[r2SCAN meta-GGA] TiVN2 (P-6m2), at 4 GPa: density of states within about 0.2 eV of the Fermi level = 0.510 states/eV per atom, mean Fermi velocity = 2.935 10⁵ m/s
[WC] GeS, two-dimensional crystal, in-plane εxx = εyy = +1.2%: ionization potential = 4.90 eV
[PBE+D3(BJ)] CsAuF2 (R-3m, rhombohedral), with the lattice vectors of CsAgF2: mean electron effective mass = 0.55 electron masses
[r2SCAN meta-GGA] Ag2CuGe (P3m1, trigonal), under an applied pressure of 5 GPa (remark: doubtful): mean Fermi velocity = 9.431 10⁵ m/s
[DFT (PBE)] ScRh6C2S2 (Pm, monoclinic): density of states within about 0.4 eV of the Fermi level = 0.582 states/eV per atom
[r2SCAN+rVV10] PbGe3S4 (Pm), on the lattice of PbGe3Se4: mean distance to the nearest neighbour = 2.464 Å, mean distance from the S site to its first shell of neighbours = 2.475 Å
[DFT (PBE)] YNbO2Se2 (P-4m2, tetragonal): formation energy = -1.32 eV per atom
[vdW-DF-cx] Cd2TeSe (Cm, monoclinic), uniaxial strain ∥ [010]: -3%: volume = 30.9 Å³ per atom
[HSE06@PBE] ZnSnO2 (P4mm, tetragonal): calculated smallest direct gap = 2.528 eV
[optB88-vdW] hexagonal CrSi2, under an applied pressure of 1.5 GPa: lowest optical phonon at the zone centre (negative if imaginary) = 209.5 cm⁻¹
[r2SCAN meta-GGA] Na3VO4 (I-42m, tetragonal): density = 2.593 g/cm³, mean distance to the nearest neighbour = 1.933 Å, lattice constant a = 4.987 Å, lattice constant c = 9.470 Å, mean distance from the Na site to its 4 nearest neighbours = 2.292 Å [measured: Na3VO4 (cubic): density = 2.722 g/cm³]
[r2SCAN+D3(BJ)] AlB4N3Sb2 (Cm, monoclinic): formation energy = 0.02 eV per atom
[PBE+D3(BJ)] WMoSe4 (P-6m2), +0.5% biaxial strain in the (0001) plane: strain normal to the (0001) plane = -0.197 %
[rigid-ion Morse (force field)] SnGe2SiO8 (Pmmm), +0.75% biaxial strain in the (001) plane: energy relative to the unstrained cell = 2.285 meV/atom, mean in-plane stress, positive in tension = 4.918 GPa
[DFT (PBEsol)] ZrNiGe2 (Pmn2_1, orthorhombic), biaxially strained by -2% in the (010) plane: lattice constant a = 3.827 Å, lattice constant b = 6.092 Å, lattice constant c = 5.320 Å, density = 7.904 g/cm³, mean distance to the nearest neighbour = 2.452 Å, shortest distance from Zr to its first shell of neighbours = 2.650 Å
[DFT (PBEsol)] NiMn (P4/mmm): largest spin moment on one atom = 2.679 μB
[r2SCAN meta-GGA] GeSi5N8 (Pm, monoclinic): calculated band gap = 4.82 eV
[DFT (PBEsol)] NbTaS4 (P2/m, monoclinic), under an applied pressure of 1 GPa: calculated band gap = 0.00 eV
[r2SCAN meta-GGA] InAuS3 (C2/c, monoclinic), biaxially strained by -2.4% in the (100) plane: calculated smallest direct gap = 0.806 eV
[DFT (PBE)] Ag5CuSb2 (Pmm2, orthorhombic): formation energy = 0.06 eV per atom
[DFT (PBEsol)] GeTeO4 (Cmmm, orthorhombic), with the lattice vectors of SnTeO4: calculated band gap = 0.23 eV
[rSCAN] Ca2OsO4 (Cmce, orthorhombic): density of states within about 0.4 eV of the Fermi level = 0.242 states/eV per atom, spin polarisation near the Fermi level = -54.09 %, largest spin moment on one atom = 1.511 μB
[WC] CdSn2Se2Te (C2), C2 order with 50% unlike pairs (remark: doubtful: it includes the strain energy of another functional's geometry): energy relative to the Imm2 order = -0.872 meV/atom
[r2SCAN meta-GGA] Sn2SiGeO8 (Immm, orthorhombic), biaxially strained by +3% in the (001) plane: hole mass (harmonic mean over directions) = 1.455 m_e
[DFT (PBE)] 4H-SrMnO3, biaxially strained by -1.5% in the (0001) plane (remark: not the ground state): strain normal to the (0001) plane = 0.756 %
[r2SCAN meta-GGA] MgZn2Te3 (Imm2, orthorhombic), +3% biaxial (001) strain at constant perpendicular cell length: hole mass (harmonic mean over directions) = 0.294 m_e, energy relative to the unstrained cell = 15.64 meV/atom, mean in-plane stress, positive in tension = 2.585 GPa
[r2SCAN meta-GGA] Ti3CN2 (C2/m, monoclinic), C2/m site ordering: density = 5.222 g/cm³, mean distance to the nearest neighbour = 2.118 Å, lattice constant a = 5.226 Å, lattice constant b = 9.051 Å, lattice constant c = 5.238 Å, β of the conventional cell = 109.5 °
[BLYP] ZrSi3O8 (P3m1, trigonal): mean electron effective mass = 0.71 electron masses
[revPBE+D3(BJ)] Al3P2As (P3m1), +1.6% biaxial strain in the (0001) plane: hole mass (harmonic mean over directions) = 0.321 m_e, energy relative to the unstrained cell = 6.172 meV/atom, mean in-plane stress, positive in tension = 2.943 GPa
[DFT (PBEsol)] cotunnite (PbCl2) (Pnma, orthorhombic), +3.6% biaxial (010) strain at constant perpendicular cell length: mean electron effective mass = 1.09 electron masses
[DFT (PBE)] In2VCS (P-6m2, hexagonal): net magnetic moment = 0.15 μB per atom
[DFT (PBEsol)] PtH4 (I41md), +2% biaxial strain in the (001) plane: strain normal to the (001) plane = -2.900 %